Computed values

beta-ZnB4O7 | DFT (PBEsol) | ΘD (elastic): 960.7 K